Computed values

α-Al2O3 with a hydroxylated (1-102) facet carrying terminal OH at 4.1 nm⁻² and bridged OH at 4.1 nm⁻², surface Al atom (bonded to 5 O, and to Br of the adsorbate; 1.6 Å below the adsorbate-free surface's top heavy atom) beside reacted HBr (split into Br (on Al) and H (on O)), coverage 0.82 per nm² by PBEsol ΔSCF on r²SCAN+rVV10 geometries (remark: its lab check passed, but had no case like this; other products may be lower) -> ΔBE(Al 2p3/2) vs. the substrate peak 0.34 eV